When F-43m BeTe(110) on Fm-3m NaCl(110), fit 3 is calculated with r²SCAN+rVV10 with HSE06 band edges, the valence band lineup (BeTe measured from NaCl) is 4.59 eV and the conduction band lineup (BeTe measured from NaCl) is 0.286 eV.
When WSTe on ZrS2 is calculated with HSE06 with r²SCAN's spin-orbit shift (remark: unreliable, as it has next to no gap), the calculated Eg(ZrS2) is 1.98 eV and the calculated Eg(WSTe) is 1.65 eV.
When Fm-3m Pd(111) on R-3c Al2O3(0001) is calculated with r²SCAN+rVV10 with HSE06 band edges (remark: this method failed a lab check: a barrier's change between two metals on one substrate), the electron Schottky barrier is 5.30 eV and the hole Schottky barrier is 2.89 eV.
We ran r²SCAN on CdS(10-10) covered by TiN and found that its interfacial energy is 0.656 J/m2.
We ran r²SCAN+rVV10 on Tl(0001) on AlF3(11−20) (rhombohedral trifluoride structure) (remark: this method failed a lab check: a work of adhesion's change between two substrates) and found that its work of separation W_sep is 0.210 J/m2, its work of adhesion Wad (at most 2γ_metal) is 0.212 J/m2 and its contact angle (CA) is 123 °.
We ran r²SCAN+rVV10 on P63/mmc Ti3Al(10-10) on top of I4/mmm Ba2SnO4(001), coincidence cell 2 and found that its shortest interatomic distance across the interface is 1.91 Å and its interfacial dipole energy is 3.14 eV.
We ran r²SCAN+rVV10 on Pm-3m MgAg(110) on top of I41/amd Sn(100) and found that its work of separation W_sep is 1.36 J/m2, its shortest interatomic distance across the interface is 2.79 Å and its V_CPD is 0.00881 eV.
When ordered MgTe0.75Se0.25 (space group P-4m2) is calculated with HSE, the Nv*K* (electrons, HSE06) is 0.9, the minimum eigenvalue of the electron effective mass tensor at the HSE06 level is 0.23 m_e, the maximum eigenvalue of the electron effective mass tensor at the HSE06 level is 0.24 m_e, the smallest HSE06 direct gap between the first and second conduction bands near the band edge is 0.65 eV, the assured Fermi surface complexity factor for electrons from HSE06 is 0.9 and the assured conduction-band density of states effective mass at the HSE06 level is 0.22 m_e.
We ran r²SCAN+rVV10 with HSE06 band edges on a film of R-3m LiCoO2(0001) on Pca21 HfO2(110), coincidence cell 2 and found that its valence band lineup (LiCoO2 measured from HfO2) is 1.11 eV and its conduction band lineup (LiCoO2 measured from HfO2) is -0.678 eV.
We ran r²SCAN+rVV10 on C2 Ni5Ge3(100) on top of P63/mmc PtSn(10-11) and found that its work of separation W_sep is 2.78 J/m2, its shortest interatomic distance across the interface is 2.39 Å and its V_CPD is -0.0782 eV.
We ran r²SCAN+rVV10 with HSE06 band edges on a film of F-43m YPtSb(100) on Fm-3m NaF(100) and found that its valence band lineup (YPtSb measured from NaF) is 6.50 eV and its conduction band lineup (YPtSb measured from NaF) is -1.70 eV.
When Bi2Te3/Bi2Se3 bilayer is calculated with r²SCAN+rVV10 with HSE06 band edges, the conduction band lineup (Bi2Te3 measured from Bi2Se3) is 0.264 eV.
We ran r²SCAN+rVV10 on P63/mmc Ti(0001) on top of R3c BiAlO3(11-20) and found that its shortest interatomic distance across the interface is 1.93 Å and its interfacial dipole energy is 0.458 eV.
When a (010)-oriented surface of Rb2SiAs2 (space group Ibam) is calculated with r²SCAN, the E_vac − E_VBM is 2.3 eV.
When a film of F-43m GaAs(110) on R-3c InF3(01-12) is calculated with r²SCAN+rVV10 with HSE06 band edges, the valence band lineup (GaAs measured from InF3) is 5.22 eV and the conduction band lineup (GaAs measured from InF3) is 0.0878 eV.
When Rh4Ir5 (space group I4/mmm) is calculated with r²SCAN, the cell volume per atom is 14 Å³ per atom.
We ran r²SCAN+rVV10 with HSE06 band edges on ScOBr/HfS3 bilayer (remark: this method failed a lab check: barrier for holes) and found that its valence band lineup (HfS3 measured from ScOBr) is 1.57 eV.
We ran r²SCAN+rVV10 with HSE06 band edges on F-43m BeS(111)B on P-3m1 CaZn2P2(0001) and found that its valence band lineup (BeS measured from CaZn2P2) is -1.46 eV and its conduction band lineup (BeS measured from CaZn2P2) is 1.12 eV.
We ran r²SCAN+rVV10 with HSE06 band edges on a film of Fm-3m ZrO2(111) on Pnma Sr2Si(100) and found that its valence band lineup (ZrO2 measured from Sr2Si) is -4.53 eV and its conduction band lineup (ZrO2 measured from Sr2Si) is -0.331 eV.
We ran r²SCAN+rVV10 with HSE06 band edges on MoSSe/Bi2Te3 bilayer (remark: this method failed a lab check: barrier for holes) and found that its valence band lineup (Bi2Te3 measured from MoSSe) is -0.0407 eV.
When the In0.375Ga0.625P/GaAs interface, (001) orientation, at the in-plane lattice constant of GaAs is calculated with HSE06+SOC, the conduction band lineup (GaAs measured from In0.375Ga0.625P) is -0.226 eV, the valence band lineup (In0.375Ga0.625P measured from GaAs) is -0.421 eV, the calculated Eg(In0.375Ga0.625P) is 1.95 eV and the calculated Eg(GaAs) is 1.30 eV.
When P42/mnm IrO2(100) on top of Pm-3m FeCo(110) is calculated with r²SCAN+rVV10, the work of separation W_sep is 3.65 J/m2, the shortest interatomic distance across the interface is 1.87 Å and the V_CPD is 1.29 eV.
When a film of R-3m NaLuS2(10-14) on R-3m CdCN2(01-12) is calculated with r²SCAN+rVV10 with HSE06 band edges, the valence band lineup (NaLuS2 measured from CdCN2) is 0.297 eV and the conduction band lineup (NaLuS2 measured from CdCN2) is -0.0524 eV.
We ran r²SCAN+rVV10 with HSE06 band edges on a film of Fmmm Rb2P3(111) on F-43m InP(100) and found that its valence band lineup (Rb2P3 measured from InP) is 0.298 eV and its conduction band lineup (Rb2P3 measured from InP) is 0.272 eV.
We ran r²SCAN+rVV10 on Im-3m W(110) on R-3m B6P(01-12) (remark: this method failed a lab check: work of separation) and found that its work of separation W_sep is 4.13 J/m2.
When Pm-3m NdZn(100) on top of Fm-3m MgS(100) is calculated with r²SCAN+rVV10, the shortest interatomic distance across the interface is 2.83 Å and the interfacial dipole energy is 0.0265 eV.
We ran r²SCAN+rVV10 on Fm-3m PaAs(100) on top of P-4m2 InGaAs2(001) [zincblende (100)] (remark: this method failed a lab check: work of separation) and found that its work of separation W_sep is 1.69 J/m2.
We ran r²SCAN with hybrid band edges on an a-Al0.5P0.5O1.45N0.36/GaN stack (remark: a learned potential made the glass) and found that its valence band lineup (GaN measured from Al0.5P0.5O1.45N0.36) is 0.800 eV.
When Im-3m K(110) on top of P63/mmc MoS2(0001) is calculated with r²SCAN+rVV10 (remark: this method failed a lab check: work of separation), the work of separation W_sep is 0.683 J/m2.
When Imma Zn2SnO4(100) [spinel (110)] on top of F-43m BP(110) is calculated with r²SCAN+rVV10, the work of separation W_sep is 1.53 J/m2, the shortest interatomic distance across the interface is 1.47 Å and the interfacial dipole energy is -0.889 eV.
When an Im-3m V(110)/Pm-3m BaZrO3(110) Schottky contact, coincidence cell 2 is calculated with r²SCAN+rVV10 with HSE06 band edges (remark: this method failed a lab check: a barrier's change between two metals on one substrate), the electron Schottky barrier is 0.415 eV and the hole Schottky barrier is 4.26 eV.
When an a-NbO1.82N0.45/4H-SiC stack is calculated with r²SCAN with hybrid band edges (remark: a learned potential made the glass), the valence band lineup (4H-SiC measured from NbO1.82N0.45) is 1.32 eV.